Simulation summary

tetragonal Al3PdRh2 [P4/mmm, No. 123], Hg incorporated on the Al sublattice (Hg_Al) (8-fold site), 16.7% Hg | WC | density of states within about 0.4 eV of the Fermi energy 0.318 states/eV per atom